First-principles data

wurtzite-phase Zn0.67Mg0.33O in which selenium occupies 8.33% of the anion positions, zero stress, single Zn32Mg16O44Se4 SQS, homogeneous polarization switching via the nonpolar h-BN-like phase by PBEsol (remark: the same calculation in r2SCAN+rVV10 missed its lab check; real films switch at far lower fields) => intrinsic coercive field from the path's steepest slope (forward) 21.0 MV/cm, intrinsic coercive field from the path's steepest slope (backward) 18.6 MV/cm
Pca21-phase ZrO2 with magnesium on 3.12% of its cation sites, 1.56% of its O sites vacant to compensate and a further 1.56% vacant without compensation, unstressed, one Zr31MgO62 SQS, uniform polarization inversion, SA-type oxygen displacement across the cation planes, Pbcm structure on the path by r2SCAN (remark: the same calculation in r2SCAN+rVV10 missed its lab check; real films switch at far lower fields) => intrinsic coercive field from the path's steepest slope (forward) 14.0 MV/cm, intrinsic coercive field from the path's steepest slope (backward) 13.7 MV/cm
Pca21-phase ZrO2 with magnesium on 3.12% of its cation sites, 1.56% of its O sites vacant to compensate and a further 3.12% vacant without compensation, stress-free cell, one SQS of composition Zr31MgO61, uniform +P to -P reversal, polar ↔ spacer layers by r2SCAN+rVV10 (remark: this method missed its lab check; real films switch at far lower fields) => intrinsic coercive field from the path's steepest slope (forward) 7.1 MV/cm, intrinsic coercive field from the path's steepest slope (backward) 3.3 MV/cm
ZrO2 (Pca2₁) doped with Ce at 12.5% of the cation sublattice, biaxially strained (-2%) (111) film, single Zr28Ce4O64 SQS, coherent polarization reversal, O-crossing path through Pbcm (cation planes traversed) by r2SCAN+rVV10 (remark: this method missed its lab check; real films switch at far lower fields) => intrinsic coercive field from the path's steepest slope (forward) 12.0 MV/cm, intrinsic coercive field from the path's steepest slope (backward) 11.5 MV/cm
wurtzite AlN with 16.7% Mg and 16.7% Hf on the cation sublattice, (0001) film with εxx = εyy = -3% in the film plane, one Al32Mg8Hf8N48 SQS supercell, all dipoles reversed together via the layered hexagonal structure by LDA (remark: the same calculation in r2SCAN+rVV10 missed its lab check; real films switch at far lower fields) => intrinsic coercive field from the path's steepest slope (forward) 37.1 MV/cm, intrinsic coercive field from the path's steepest slope (backward) 35.9 MV/cm
polar orthorhombic (Pca21) HfO2 with Nd on 6.25% of the cation sites and compensating vacancies on 1.56% of the O sites, biaxially strained (0%) (111) film, single Hf30Nd2O63 SQS, coherent polarization reversal, O-crossing path through Pbcm (cation planes traversed) by LDA (remark: the same calculation in r2SCAN+rVV10 missed its lab check; real films switch at far lower fields) => intrinsic coercive field from the path's steepest slope (forward) 19.4 MV/cm, intrinsic coercive field from the path's steepest slope (backward) 18.6 MV/cm
polar orthorhombic (Pca21) HfO2 with Sc on 6.25% of the cation sites and compensating vacancies on 1.56% of the O sites, Hf30Sc2O63 SQS (one configuration), (111) film strained biaxially by +1%, collective polarization reversal with role reversal of polar and spacer layers by PBEsol (remark: the same calculation in r2SCAN+rVV10 missed its lab check; another path to the same state is lower; real films switch at far lower fields) => intrinsic coercive field from the path's steepest slope (forward) 17.0 MV/cm, intrinsic coercive field from the path's steepest slope (backward) 15.6 MV/cm
polar orthorhombic (Pca21) HfO2 with Sr on 3.12% of the cation sites and compensating vacancies on 1.56% of the O sites, biaxially strained (+2%) (001) film, single Hf31SrO63 SQS, coherent polarization reversal, O-crossing path through Pbcm (cation planes traversed) by r2SCAN+rVV10 (remark: this method missed its lab check; real films switch at far lower fields) => intrinsic coercive field from the path's steepest slope (forward) 17.2 MV/cm, intrinsic coercive field from the path's steepest slope (backward) 17.2 MV/cm
polar orthorhombic (Pca21) Hf0.5Zr0.5O2 with Be on 3.12% of the cation sites and compensating vacancies on 1.56% of the O sites, biaxially strained (-2%) (111) film, single Zr16Hf15BeO63 SQS, coherent polarization reversal, O-crossing path through Pbcm (cation planes traversed) by LDA (remark: the same calculation in r2SCAN+rVV10 missed its lab check; real films switch at far lower fields) => intrinsic coercive field from the path's steepest slope (forward) 15.8 MV/cm, intrinsic coercive field from the path's steepest slope (backward) 17.5 MV/cm
polar orthorhombic (Pca21) Hf0.5Zr0.5O2 with Ca on 6.25% of the cation sites and compensating vacancies on 3.12% of the O sites, (001)-oriented film at 0% epitaxial strain, biaxial, one Hf15Zr15Ca2O62 special quasirandom structure, uniform switching through the t-phase by r2SCAN+rVV10 (remark: this method missed its lab check; real films switch at far lower fields) => intrinsic coercive field from the path's steepest slope (forward) 8.2 MV/cm, intrinsic coercive field from the path's steepest slope (backward) 1.7 MV/cm
polar orthorhombic (Pca21) ZrO2, (011) film, +3% biaxial strain, homogeneous switching with exchange of the polar and spacer layers by LDA (remark: the same calculation in r2SCAN+rVV10 missed its lab check; real films switch at far lower fields) => intrinsic coercive field from the path's steepest slope (forward) 9.7 MV/cm, intrinsic coercive field from the path's steepest slope (backward) 9.8 MV/cm
wurtzite GaN with 12.5% Sr and 12.5% Hf on the cation sublattice, zero stress, single Ga36Sr6Hf6N48 SQS, homogeneous polarization switching via the nonpolar h-BN-like phase by PBEsol (remark: the same calculation in r2SCAN+rVV10 missed its lab check; real films switch at far lower fields) => intrinsic coercive field from the path's steepest slope (forward) 27.3 MV/cm, intrinsic coercive field from the path's steepest slope (backward) 26.6 MV/cm
polar orthorhombic (Pca21) ZrO2 with La on 6.25% of the cation sites and Ta on 6.25% of the cation sites, (001) film at +2% biaxial strain, one quasi-random Zr28La2Ta2O64 cell, uniform polarization reversal with oxygen crossing the cation planes, through Pbcm by r2SCAN (remark: the same calculation in r2SCAN+rVV10 missed its lab check; real films switch at far lower fields) => intrinsic coercive field from the path's steepest slope (forward) 14.6 MV/cm, intrinsic coercive field from the path's steepest slope (backward) 14.5 MV/cm
polar orthorhombic (Pca21) HfO2 with La on 6.25% of the cation sites and compensating vacancies on 1.56% of the O sites, (111)-oriented film at -1% epitaxial strain, biaxial, one Hf30La2O63 special quasirandom structure, uniform switching through the t-phase by PBEsol (remark: the same calculation in r2SCAN+rVV10 missed its lab check; the tetragonal structure is distorted; real films switch at far lower fields) => intrinsic coercive field from the path's steepest slope (forward) 10.3 MV/cm, intrinsic coercive field from the path's steepest slope (backward) 10.1 MV/cm
HfO2 (Pca2₁) doped with Ti at 6.25% of the cation sublattice, biaxially strained (-2%) (111) film, single Hf30Ti2O64 SQS, coherent polarization reversal, O-crossing path through Pbcm (cation planes traversed) by PBEsol (remark: the same calculation in r2SCAN+rVV10 missed its lab check; real films switch at far lower fields) => intrinsic coercive field from the path's steepest slope (forward) 17.8 MV/cm, intrinsic coercive field from the path's steepest slope (backward) 17.0 MV/cm
polar orthorhombic (Pca21) HfO2 with Sc on 9.38% of the cation sites and P on 9.38% of the cation sites, unstressed, one Hf26Sc3P3O64 SQS, uniform polarization inversion, SA-type oxygen displacement across the cation planes, Pbcm structure on the path by LDA (remark: the same calculation in r2SCAN+rVV10 missed its lab check; real films switch at far lower fields) => intrinsic coercive field from the path's steepest slope (forward) 32.6 MV/cm, intrinsic coercive field from the path's steepest slope (backward) 43.8 MV/cm
wurtzite GaN with 8.33% Li and 16.7% Si on the cation sublattice, zero stress, single Ga36Si8Li4N48 SQS, homogeneous polarization switching via the nonpolar h-BN-like phase by r2SCAN (remark: the same calculation in r2SCAN+rVV10 missed its lab check; real films switch at far lower fields) => intrinsic coercive field from the path's steepest slope (forward) 48.2 MV/cm, intrinsic coercive field from the path's steepest slope (backward) 46.8 MV/cm
wurtzite AlN with 16.7% Zn and 16.7% Ge on the cation sublattice, zero stress, single Al32Zn8Ge8N48 SQS, homogeneous polarization switching via the nonpolar h-BN-like phase by r2SCAN+rVV10 (remark: this method missed its lab check; real films switch at far lower fields) => intrinsic coercive field from the path's steepest slope (forward) 39.4 MV/cm, intrinsic coercive field from the path's steepest slope (backward) 38.5 MV/cm
polar orthorhombic (Pca21) ZrO2 with Nd on 6.25% of the cation sites and compensating vacancies on 1.56% of the O sites, (111)-oriented film at 0% epitaxial strain, biaxial, one Zr30Nd2O63 special quasirandom structure, uniform switching through the t-phase by r2SCAN (remark: the same calculation in r2SCAN+rVV10 missed its lab check; real films switch at far lower fields) => intrinsic coercive field from the path's steepest slope (forward) 7.2 MV/cm, intrinsic coercive field from the path's steepest slope (backward) 10.7 MV/cm
wurtzite AlN with 8.33% Ga and 8.33% Y on the cation sublattice, zero stress, single Al40Ga4Y4N48 SQS, homogeneous polarization switching via the nonpolar h-BN-like phase by PBEsol (remark: the same calculation in r2SCAN+rVV10 missed its lab check; real films switch at far lower fields) => intrinsic coercive field from the path's steepest slope (forward) 26.5 MV/cm, intrinsic coercive field from the path's steepest slope (backward) 26.7 MV/cm
polar orthorhombic (Pca21) HfO2 with N on 3.12% of the anion sites and compensating vacancies on 1.56% of the O sites, (111) film at +2% biaxial strain, Hf32O61N2 cell, uniform polarization reversal with oxygen crossing the cation planes, through Pbcm by PBEsol (remark: the same calculation in r2SCAN+rVV10 missed its lab check; real films switch at far lower fields) => intrinsic coercive field from the path's steepest slope (forward) 21.6 MV/cm, intrinsic coercive field from the path's steepest slope (backward) 18.1 MV/cm
polar orthorhombic (Pca21) Hf0.5Zr0.5O2 with Al on 3.12% of the cation sites, Gd on 3.12% of the cation sites and compensating vacancies on 1.56% of the O sites, stress-free, one quasi-random Hf15Zr15AlGdO63 cell, uniform polarization reversal with oxygen crossing the cation planes, through Pbcm by PBEsol (remark: the same calculation in r2SCAN+rVV10 missed its lab check; real films switch at far lower fields) => intrinsic coercive field from the path's steepest slope (forward) 14.4 MV/cm, intrinsic coercive field from the path's steepest slope (backward) 14.1 MV/cm
wurtzite Al0.75Sc0.25N:Si with 6.25% cation-site substitution and 2.08% of cation sites vacant for charge compensation, (0001) film with εxx = εyy = +3% in the film plane, one Al32Sc12Si3N48 SQS supercell, all dipoles reversed together via the layered hexagonal structure by r2SCAN (remark: the same calculation in r2SCAN+rVV10 missed its lab check; real films switch at far lower fields) => intrinsic coercive field from the path's steepest slope (forward) 15.4 MV/cm, intrinsic coercive field from the path's steepest slope (backward) 16.0 MV/cm
wurtzite-phase Zn0.67Mg0.33O in which selenium occupies 2.08% of the anion positions, zero stress, single Zn32Mg16O47Se SQS, homogeneous polarization switching via the nonpolar h-BN-like phase by r2SCAN+rVV10 (remark: this method missed its lab check; real films switch at far lower fields) => intrinsic coercive field from the path's steepest slope (forward) 12.5 MV/cm, intrinsic coercive field from the path's steepest slope (backward) 11.4 MV/cm
polar orthorhombic (Pca21) HfO2 with Si on 3.12% of the cation sites and Sn on 3.12% of the cation sites, zero stress, one Hf30SiSnO64 SQS supercell, coherent switching path through the t-phase by LDA (remark: the same calculation in r2SCAN+rVV10 missed its lab check; the tetragonal structure is distorted; real films switch at far lower fields) => intrinsic coercive field from the path's steepest slope (forward) 16.5 MV/cm, intrinsic coercive field from the path's steepest slope (backward) 17.3 MV/cm
polar orthorhombic (Pca21) ZrO2 with Ge on 6.25% of the cation sites and Sn on 6.25% of the cation sites, stress-free, one quasi-random Zr28Ge2Sn2O64 cell, uniform polarization reversal with the polar and spacer layers swapping roles by PBEsol (remark: the same calculation in r2SCAN+rVV10 missed its lab check; real films switch at far lower fields) => intrinsic coercive field from the path's steepest slope (forward) 4.5 MV/cm, intrinsic coercive field from the path's steepest slope (backward) 4.2 MV/cm
polar orthorhombic (Pca21) HfO2 with Mg on 3.12% of the cation sites and Ta on 6.25% of the cation sites, stress-free, one quasi-random Hf29Ta2MgO64 cell, uniform polarization reversal with oxygen crossing the cation planes, through Pbcm by r2SCAN (remark: the same calculation in r2SCAN+rVV10 missed its lab check; real films switch at far lower fields) => intrinsic coercive field from the path's steepest slope (forward) 18.0 MV/cm, intrinsic coercive field from the path's steepest slope (backward) 18.3 MV/cm
wurtzite AlN with 4.17% Li and 8.33% Hf on the cation sublattice, zero stress, single Al42Hf4Li2N48 SQS, homogeneous polarization switching via the nonpolar h-BN-like phase by r2SCAN+rVV10 (remark: this method missed its lab check; real films switch at far lower fields) => intrinsic coercive field from the path's steepest slope (forward) 22.5 MV/cm, intrinsic coercive field from the path's steepest slope (backward) 22.1 MV/cm
polar orthorhombic (Pca21) Hf0.5Zr0.5O2 with Mg on 6.25% of the cation sites and compensating vacancies on 3.12% of the O sites, (111) film at +2% biaxial strain, one quasi-random Hf15Zr15Mg2O62 cell, uniform polarization reversal through the tetragonal structure by PBEsol (remark: the same calculation in r2SCAN+rVV10 missed its lab check; the tetragonal structure is distorted; real films switch at far lower fields) => intrinsic coercive field from the path's steepest slope (forward) 7.7 MV/cm, intrinsic coercive field from the path's steepest slope (backward) 9.2 MV/cm
Hf0.5Zr0.5O2 (Pca2₁) doped with Sn at 6.25% of the cation sublattice, Hf15Zr15Sn2O64 SQS (one configuration), (001) film strained biaxially by +2%, collective polarization reversal with role reversal of polar and spacer layers by r2SCAN+rVV10 (remark: this method missed its lab check; the path passes a structure below both polar states; real films switch at far lower fields) => intrinsic coercive field from the path's steepest slope (forward) 26.7 MV/cm, intrinsic coercive field from the path's steepest slope (backward) 28.9 MV/cm
Sc,H-codoped polar orthorhombic ZrO2 (Pca2₁) with Sc on 3.12% of cation sites and H on 1.56% of anion sites, zero stress, one Zr31ScO63H SQS supercell, coherent switching path through the t-phase by LDA (remark: the same calculation in r2SCAN+rVV10 missed its lab check; real films switch at far lower fields) => intrinsic coercive field from the path's steepest slope (forward) 10.7 MV/cm, intrinsic coercive field from the path's steepest slope (backward) 10.2 MV/cm
wurtzite AlN with 16.7% Zn and 16.7% Ti on the cation sublattice, (0001) film with εxx = εyy = +1% in the film plane, one Al32Zn8Ti8N48 SQS supercell, all dipoles reversed together via the layered hexagonal structure by r2SCAN+rVV10 (remark: this method missed its lab check; real films switch at far lower fields) => intrinsic coercive field from the path's steepest slope (forward) 24.4 MV/cm, intrinsic coercive field from the path's steepest slope (backward) 23.5 MV/cm